Computed values

trigonal ordered Mg0.5Zn0.5O (space group P3m1), substitutional N on the O site (N_O) (site 1 of 8), 12.5% N by DFT-HSE06 (remark: doubtful) → total magnetic moment per cell 0.339 μ_B, maximum local spin moment 0.236 μ_B
orthorhombic Ba2O6SnTi (space group Amm2), neutral Ti on the Ba site (Ti_Ba), 30-atom cell by DFT-PBEsol (remark: doubtful: the moment doesn't fit the electron count, so bands are partly filled on this k-mesh) → total magnetic moment per cell 1.5 μ_B, maximum local spin moment 0.612 μ_B
Hf3S4Se2 (space group P-3m1), As substituting for S (site 1 of 2), 25% As by PBE+D3(BJ) (remark: doubtful) → total magnetic moment per cell 0.103 μ_B, maximum local spin moment 0.026 μ_B
monoclinic ordered Sn0.3Ge0.3Si0.4 (space group Cm), neutral Sn vacancy (V_Sn) (next to 3 Ge and 1 Si), 30-atom cell by DFT-r2SCAN (remark: doubtful: the moment doesn't fit the electron count, so bands are partly filled on this k-mesh) → total magnetic moment per cell 0.672 μ_B, maximum local spin moment 0.043 μ_B
monoclinic ordered AlAs0.875Sb0.125 (space group Pm), neutral Al on the As site (Al_As) (site 6 of 7), 32-atom cell by DFT-PBEsol (remark: doubtful) → total magnetic moment per cell 0.370 μ_B, maximum local spin moment 0.043 μ_B
antifluorite K2O (space group Fm-3m), neutral Cu interstitial (Cu_i), 48-atom cell by DFT-r2SCAN → total magnetic moment per cell 1 μ_B, maximum local spin moment 0.136 μ_B
Al2CS (space group R3m), As substituting for C, under -2% of biaxial strain in the (0001) plane (on the ordered crystal's own axes), 1 in 7 by HSEsol (remark: doubtful) → total magnetic moment per cell 0.250 μ_B, maximum local spin moment 0.005 μ_B
tetragonal Ba3Hf2O9Zr (space group P4/mmm), substitutional Nb on the Hf site (Nb_Hf), 1 in 4 by DFT-r2SCAN (remark: doubtful: the moment doesn't fit the electron count, so bands are partly filled on this k-mesh) → total magnetic moment per cell 0.865 μ_B, maximum local spin moment 0.315 μ_B
rhombohedral Al3As7Ga4 (space group R3m), substitutional Sn on the Al site (Sn_Al) (site 2 of 3), 1 in 9 by DFT-PBEsol (remark: doubtful: it relaxed to a cell whose proportions differ from the given one's by over 8%) → total magnetic moment per cell 0.280 μ_B, maximum local spin moment 0.029 μ_B
trigonal S6Ti2Zr (space group P-3m1), neutral S vacancy (V_S) (site 1 of 3), 36-atom cell by PBE+D3(BJ) (remark: doubtful: the moment doesn't fit the electron count, so bands are partly filled on this k-mesh) → total magnetic moment per cell 1.088 μ_B, maximum local spin moment 0.128 μ_B
Na4AgCl5 (space group C2/m), Se substituting for Cl (site 3 of 3), 1 in 15 by DFT-PBE → total magnetic moment per cell 0.999 μ_B, maximum local spin moment 0.223 μ_B
monoclinic ordered Al1.5Ga0.5O3 (space group Cm), neutral Al vacancy (V_Al) (site 2 of 3), 30-atom cell by DFT-PBEsol → total magnetic moment per cell 3 μ_B, maximum local spin moment 0.636 μ_B
m-O2Zr, neutral Zr vacancy (V_Zr), 24-atom cell by LAK → total magnetic moment per cell 4 μ_B, maximum local spin moment 0.721 μ_B
Ge3Si3N8 (space group R3), neutral Si vacancy, 28-atom cell by RPBE → total magnetic moment per cell 4 μ_B, maximum local spin moment 0.724 μ_B
triclinic Al9Ga3N2O16 (space group P1), far pair by PBE+D3(BJ) → total magnetic moment per cell 2 μ_B, maximum local spin moment 0.553 μ_B
tetragonal ReSTe (space group I-4m2), neutral S-on-Re antisite defect, 24-atom supercell by DFT (LDA) (remark: doubtful) → total magnetic moment per cell 0.443 μ_B, maximum local spin moment 0.076 μ_B
monoclinic ordered Si2.5Ge0.5N4 (space group Pm), neutral N vacancy (V_N) (site 7 of 8), 42-atom cell by DFT-PBEsol (remark: doubtful: the moment doesn't fit the electron count, so bands are partly filled on this k-mesh) → total magnetic moment per cell 0.555 μ_B, maximum local spin moment 0.081 μ_B
monoclinic Ga4GeS8 (space group C2/m), substitutional As on the S site (As_S) (next to 2 Ga and 1 Ge), 1 in 24 by DFT-PBE → total magnetic moment per cell 1 μ_B, maximum local spin moment 0.288 μ_B
anatase HfO2, substitutional Nb on the Hf site (Nb_Hf), 1 in 10 by TPSS → total magnetic moment per cell 1 μ_B, maximum local spin moment 0.786 μ_B
orthorhombic Li2O3Si (space group Cmc21), neutral Li vacancy (V_Li), 48-atom cell by DFT (LDA) → total magnetic moment per cell 1 μ_B, maximum local spin moment 0.138 μ_B
rhombohedral AlO3Sc (space group R3c), neutral Al vacancy (V_Al), 40-atom cell by LAK → total magnetic moment per cell 3 μ_B, maximum local spin moment 0.442 μ_B
Sc2InN3 (space group P-3m1), neutral N interstitial, under +3% of biaxial strain in the (0001) plane ({111} on the underlying cubic axes), 24-atom cell by DFT-PBE → total magnetic moment per cell 1 μ_B, maximum local spin moment 0.258 μ_B
hexagonal K6S4Zn (space group P63mc), substitutional As on the S site (As_S) (7-fold site), 12.5% As by DFT-PBEsol → total magnetic moment per cell 1 μ_B, maximum local spin moment 0.258 μ_B
tetragonal O3SrTi, substitutional In on the Ti site (In_Ti), 1 in 8 by DFT-PBEsol (remark: doubtful) → total magnetic moment per cell 0.412 μ_B, maximum local spin moment 0.024 μ_B